Computed values

zinc-blende GaSb (F-43m) was studied in PBE, where its volume per atom equals 30.0 Å³ per atom.
GaInPSb (Pmm2, No. 25) (+1.6% biaxial strain in (010), no Poisson relaxation) was studied in PBEsol, where its softest optical mode frequency at q = 0 (negative if unstable) equals 56.98 1/cm.
cubic Ca3PCl3 was studied in PET-OMat-S (machine-learned potential) (remark: without LO-TO splitting), where its ω_max(Γ) equals 262 1/cm.
GaInScN3 (P3m1, No. 156) was studied in PET-MAD-S 1.6 (machine-learned potential), where its volume per atom equals 13.8 Å³ per atom.
Within r2SCAN, PTaO4 (Cmmm, No. 65) (under uniaxial strain of +2% in the [010] direction) is found to have a computed VBM–CBM gap of 0.00 eV.
VHfSr3O7 (I4mm, No. 107) was studied in CHGNet 0.3.0 (machine-learned potential), where its arithmetic mean of the Voigt and Reuss shear moduli equals 58.66 GPa, its E_Hill equals 152.3 GPa, its stiffness matrix element C11 equals 239.6 GPa, its stiffness matrix element C12 equals 64.51 GPa, its stiffness matrix element C13 equals 77.49 GPa and its stiffness matrix element C33 equals 217.0 GPa.
Within PET-OMat-S (machine-learned potential), titanium (Fm-3m, No. 225) is found to have an arithmetic mean of the Voigt and Reuss shear moduli of 34.30 GPa, an E_Hill of 90.77 GPa, a stiffness matrix element C11 of 116.1 GPa, a stiffness matrix element C12 of 70.20 GPa and a stiffness matrix element C44 of 44.90 GPa. Experimentally, Ti (P63/mmc) has a shear modulus of 43 GPa (approximate). Experimentally, Ti (α, hcp, P63/mmc) has a Young's modulus of 116 GPa (annealed).
B2 FeCo (Pm-3m, No. 221) was studied in LDA, where its electronic DOS in a window of about ±0.2 eV centered on the Fermi energy equals 0.954 states/eV per atom, its mean Fermi speed equals 2.874 10⁵ m/s, its spin polarisation in the vicinity of the Fermi level equals -72.50 % and its highest spin moment of any atom equals 2.594 Bohr magnetons. As measured, it has an ordered moment of 2.9 μB (for Fe).
Within PBE, B2 cobalt monoaluminide (+1% biaxial strain in (001), no Poisson relaxation) is found to have an electronic DOS in a window of about ±0.2 eV centered on the Fermi energy of 0.462 states/eV per atom, a mean Fermi speed of 3.048 10⁵ m/s, an elastic strain energy of 2.854 meV atom⁻¹ and a ⟨σ∥⟩ (tension positive) of 3.966 GPa.
A two-dimensional (2D) nanosheet of diantimony tritelluride (+6% in-plane biaxial strain) was studied in HSE03, where its ionization potential equals 5.50 eV.
lithium iron(II) phosphate (Fdd2, No. 43) (NSP calculation) was studied in PBE, where its a-axis lattice constant equals 5.475 angstrom, its length of lattice vector b equals 11.07 angstrom, its density equals 3.681 g/cm3 and its nearest-neighbor distance averaged over all atoms equals 1.682 angstrom. Experimentally, LiFePO4 (triphylite, olivine type, orthorhombic, Pnma) has a density of 3.62 g/cm³.
GeSiO4 (Cmmm) (+4.5% shear strain between [001] and [010]) was studied in PBE, where its elastic strain energy equals 8.324 meV atom⁻¹ and its shear component of the stress tensor equals 6.675 GPa.
WMoO6 (Fm-3m) (+1% biaxial strain in the (001) plane) was studied in PBEsol, where its density equals 5.613 g/cm3, its nearest-neighbor distance averaged over all atoms equals 1.881 angstrom, its shortest center-to-vertex distance in the O coordination polyhedron equals 1.852 angstrom, its longest O bond length in the first coordination shell equals 1.936 angstrom and its εzz (z normal to the (001) plane) equals -0.132 %.
ReMoS3Se (P3m1, No. 156) was studied in PBE+D3(BJ), where its computed VBM–CBM gap equals 0.00 eV.
A two-dimensional (2D) nanosheet of ordered In0.5Ga0.5Se (uniaxially strained by +3.2% along a shortest lattice vector) was studied in HSE03 (remark: doubtful), where its E_vac − E_CBM equals 4.40 eV.
ruthenium diboride (Pmmn, No. 59) (under uniaxial strain of -0.8% in the [100] direction) was studied in PBEsol, where its electronic DOS in a window of about ±0.2 eV centered on the Fermi energy equals 0.203 states/eV per atom, its elastic strain energy equals 0.662 meV atom⁻¹ and its axial stress under uniaxial loading (tensile positive) equals -3.205 GPa.
TaWCo6 (P-6m2) (+2.4% uniaxial strain along [11-20]) was studied in LDA, where its electronic DOS in a window of about ±0.2 eV centered on the Fermi energy equals 0.985 states/eV per atom.
Within SCAN, cubic HgCsCl3 (Pm-3m, No. 221) is found to have an aggregate compressional wave velocity VP of 3.255 km s⁻¹, a transverse sound velocity vt of the polycrystalline aggregate of 1.591 km s⁻¹ and a Debye temperature ΘD from the average sound velocity of 171.3 K.
Within PBE, m-hafnium(IV) oxide (+2% axial strain along [010] at fixed cross-section) (remark: doubtful) is found to have a longest O bond length in the first coordination shell of 2.305 angstrom.
beta-trigermanium tetranitride (P63/m, No. 176) (under uniaxial strain of +1.5% in the [1-100] direction) was studied in PBEsol, where its unit-cell edge length c equals 3.079 angstrom, its density equals 5.216 g/cm3, its nearest-neighbor distance averaged over all atoms equals 1.840 angstrom, its shortest center-to-vertex distance in the Ge coordination polyhedron equals 1.838 angstrom, its longest Ge bond length in the first coordination shell equals 1.859 angstrom and its avg. transverse strain εT equals -0.450 %. When unstrained Ge3N4 (phase not stated) is measured, the density is 5.25 g/cm³ (300 K). When unstrained Ge3N4 (β, P63/m) is measured, a = 8.038, c = 3.074 Å.
gallium monoarsenide (+3% biaxial strain in (001), no Poisson relaxation) was studied in PBEsol, where its softest optical mode frequency at q = 0 (negative if unstable) equals 242.5 1/cm.
Within PBEsol, HfTi2CN2 (P3m1) is found to have a volume per atom of 10.3 Å³ per atom.
NiPtCo2As2 (P-62m, No. 189) was studied in r2SCAN, where its computed VBM–CBM gap equals 0.00 eV.
Within PBEsol, BaSrHfSnO6 (P4/nmm) is found to have a density of 7.376 g/cm3, a nearest-neighbor distance averaged over all atoms of 2.221 angstrom, an a-axis lattice constant of 5.830 angstrom and a unit-cell edge length c of 8.187 angstrom.